When TiMnPtIn in F-43m is calculated with r²SCAN (remark: doubtful), the ΔH$_f$ is -0.46 eV atom⁻¹.